Simulation summary

Calculations on the (111) surface of ZrIrGa2 [Cmcm] with r²SCAN yield a specific surface energy of 1.77 J/m2.
Calculations on the (102) Ac1 C2 Ni1 surface [Amm2] (without spin polarization) with r²SCAN yield a specific surface energy of 1.05 J/m2.
Calculations on the (111) Ag1 F6 Ni1 surface [P-1] (another termination) with r2SCAN+U+rVV10 yield a specific surface energy of 1.21 J/m2.
With r2SCAN+rVV10, we obtain for the (11-20) Mg1 O6 Pb2 Te1 surface [R-3] a specific surface energy of 1.04 J/m2.
With r2SCAN+rVV10, we obtain for the (10-12) Ba1 Cu1 Si1 surface [P6<sub>3</sub>/mmc] a specific surface energy of 0.80 J/m2.
Calculations on the (11-3) Pt5 Si4 surface [P2<sub>1</sub>/m] with r²SCAN yield a specific surface energy of 1.46 J/m2.
Calculations on the (001) Ge2 K2 O7 Si1 surface [P-42<sub>1</sub>m] with r2SCAN+rVV10 yield a specific surface energy of 0.59 J/m2.
With r²SCAN, we obtain for the (101) Ge1 Pt1 Sc1 surface [Pnma] a specific surface energy of 1.35 J/m2.
Calculations on the (331) surface of Sc4Mg23 [F-43m] with r²SCAN yield a specific surface energy of 0.82 J/m2.
With r²SCAN, we obtain for the (10-1) double perovskite LiLa<sub>2</sub>SbO<sub>6</sub> surface a specific surface energy of 1.05 J/m2.
Calculations on the (11-3) Cu1 Gd1 Hg6 S8 Se8 Zn8 surface [Cm] with r2SCAN+rVV10 yield a specific surface energy of 0.51 J/m2.
With r2SCAN+U+rVV10, we obtain for the (211) I4 In2 Mn1 surface [I-42m] a specific surface energy of 0.12 J/m2.
With r²SCAN, we obtain for the (11-20) In1 Pt4 Sn3 surface [P6<sub>3</sub>/mmc] a specific surface energy of 1.17 J/m2.
With r2SCAN+rVV10, we obtain for the (02-1) surface of K2Ba5F12 [P1] a specific surface energy of 0.36 J/m2.
With r²SCAN, we obtain for the (100) Mg5 O7 Zn2 surface [Cmc2<sub>1</sub>] (another termination) a specific surface energy of 1.39 J/m2.
With r²SCAN, we obtain for the (104) Be4 Si2 Ti3 W3 surface [Amm2] a specific surface energy of 3.02 J/m2.
With r2SCAN+rVV10, we obtain for the (100) Al1 Ca1 Li1 O4 Sr1 surface [P2<sub>1</sub>] a specific surface energy of 0.90 J/m2.
Calculations on the (0001) Ca1 N2 W1 surface [P-6m2] with r²SCAN yield a specific surface energy of 1.78 J/m2.
Calculations on the (100) O3 Ta1 Tl1 surface [Pm-3m] with r2SCAN+rVV10 yield a specific surface energy of 0.86 J/m2.
With r²SCAN, we obtain for the (211) Ba2 O6 Pb1 Ti1 surface [Fm-3m] a specific surface energy of 0.93 J/m2.
Calculations on the (0001) surface of Rb4Sc3Sb3Se8 [P-3m1] with r2SCAN+rVV10 (remark: perhaps lowered by a distortion) yield a specific surface energy of 0.30 J/m2.
Calculations on the (10-12) As1 Li1 Se1 Sr2 surface [P6<sub>3</sub>/mmc] with r2SCAN+rVV10 yield a specific surface energy of 0.86 J/m2.
With r²SCAN, we obtain for the (331) Be1 Ir1 Ti2 surface [Fm-3m] a specific surface energy of 1.92 J/m2.
Calculations on the (101) surface of Y11AgNb3IO28 [P2] with r²SCAN (remark: may be polar) yield a specific surface energy of 0.93 J/m2.
With r²SCAN, we obtain for the (103) Co2 La2 O8 Sr1 Th1 surface [P4/nbm] a specific surface energy of 0.93 J/m2.
With r²SCAN, we obtain for the (111) Ga5 Hf1 P7 Zn1 surface [C222] a specific surface energy of 1.00 J/m2.
With r²SCAN, we obtain for the (331) surface of MgVOsIr [F-43m] a specific surface energy of 2.88 J/m2.
Calculations on the (103) Ga4 Ge2 K1 Pt1 surface [P4/mmm] with r2SCAN+rVV10 yield a specific surface energy of 0.75 J/m2.
With r²SCAN, we obtain for the (0001) Au2 Hf2 N1 surface [P-3m1] a specific surface energy of 1.01 J/m2.
With r²SCAN, we obtain for the (11-20) Au2 Na3 Pt1 Sn3 surface [P-62m] a specific surface energy of 0.64 J/m2.
Calculations on the (01-18) Hf1 Zn1 surface [R-3m] with r²SCAN yield a specific surface energy of 1.94 J/m2.
With r²SCAN, we obtain for the (10-10) surface plane of Lu<sub>2</sub>O<sub>2</sub>S (lutetium oxysulfide) [P6<sub>3</sub>/mmc] a specific surface energy of 1.04 J/m2.